Calculated properties

polar orthorhombic hafnium dioxide (space group Pca2₁), Si_Hf-Al_Hf complex, charge 0, spin 1/2, about C1 symmetry, nucleus: Hf with 7 O at 2.04 to 2.25 Å, 2.25 Å from the atom with the most spin by DD-PBE0 on HSE06 geometries (remark: a lower, rearranged state exists; the electron may be partly the host's own) => net spin on the atom (in its Voronoi cell) -0.007 electrons
4H-carborundum, silicon-site vanadium neighboring carbon-site phosphorus, 4H polytype, charge +1, spin 1/2, on the quasi-cubic site of C and the quasi-cubic site of Si, about Cs symmetry, nucleus: P with 3 Si at 2.17 Å and 1 V at 2.31 Å, part of the defect, 2.31 Å from the atom with the most spin by r2SCAN on HSE06 geometries => net spin on the atom (in its Voronoi cell) 0.002 electrons
hafnium zirconate (space group Pc), Hᵢ-Ga_Hf complex, polar orthorhombic phase, Hf and Zr in alternate (001) planes, charge -1, spin 1/2, about C1 symmetry, nucleus: Hf with 7 O at 2.05 to 2.25 Å, 3.39 Å from the atom with the most spin by HSE06 (remark: this charge is never the stable one) => net spin on the atom (in its Voronoi cell) 0.003 electrons, net d spin on the atom (in its PAW sphere) 0.003 electrons
beta-Ga2O3 (space group C2/m), Fe on Ga's site next to Mg on Ga's site, charge +1, spin 3/2, on the Ga site with 6 O at a mean 2.00 Å and the Ga site with 6 O at a mean 2.00 Å, about C1 symmetry, nucleus: Mg with 6 O at 1.97 to 2.20 Å, part of the defect, 3.08 Å from the atom with the most spin by DD-PBE0 on HSE06 geometries (remark: the ground state is unsure) => net spin on the atom (in its Voronoi cell) 0.004 electrons